rock-salt HfN in Fm-3m, +1% biaxial strain in the (001) plane by WC → D(E) averaged from about 0.2 eV below to about 0.2 eV above E_F 0.299 states/eV per atom, average Fermi velocity 10.98 10⁵ m/s
InGaPAs in R3m, +1.5% uniaxial strain along [0001], other dimensions held by r²SCAN → E_strain 2.371 meV/atom, uniaxial stress (tension positive) 2.152 GPa
Ga₂Se₂Te in R3̄m, at the lattice parameters of Sb₂Se₂Te by LDA → D(E) averaged from about 0.2 eV below to about 0.2 eV above E_F 0.438 states/eV per atom
HfTa₂NbC₄ in Cmmm, -1.5% [100] uniaxial strain by PBE → longest Hf–neighbour distance in the first coordination sphere 2.280 Å, average lateral strain 0.361 %
TaVN₂ in P6̄m2, (101̄0) biaxial strain, ε = +2.4% by SCAN (remark: doubtful) → D(E) averaged from about 0.2 eV below to about 0.2 eV above E_F 0.059 states/eV per atom
Li2PbNAs in P4/mmm, -1% biaxial strain in the (001) plane by LDA → volume 15.1 Å3/atom
PbSnS₂ in R3̄m by PBE (remark: without LO-TO splitting) → ω_max(Γ) 221 1/cm
HfSSe, sheet, +1% biaxial strain in its plane by PBEsol → calculated smallest direct gap 1.561 eV
La₂Mn₂I in P6̄m2 by PBEsol → density 6.989 g/cm³, average nearest-neighbor distance 2.808 Å, lattice constant a 3.898 Å, unit cell dimension c 9.293 Å, ⟨d_NN⟩ (Mn site, 3-fold coordination) 2.250 Å
Re₂Se₃Te in P3m1 by LDA → magnetization M 0.00 μB per atom
Sn₂CdHgTe₄ in Cm by PET-OMat-S (machine-learned potential) → incompressibility 16 GPa
TiSSe in P6₃mc by r²SCAN (remark: doubtful: it includes the strain energy of another functional's geometry) → heat of formation -1.23 eV atom⁻¹
Fe₃CoPdNi in Cm, -1.2% [001] uniaxial strain by PBEsol → volume 11.6 Å3/atom
Ag2ZnSiSe4 in C2, C2 order by PBE → volume 25.4 Å3/atom
CdZnO₂ in Cm, (001) biaxial strain, ε = -1.5% by r²SCAN → volume 13.9 Å3/atom
HfTa₂Nb₂N₅ in I4mm, (001) biaxial strain, ε_∥ = +1.6%, ε_⊥ = 0 by revTPSS (remark: doubtful) → D(E) averaged from about 0.2 eV below to about 0.2 eV above E_F 0.380 states/eV per atom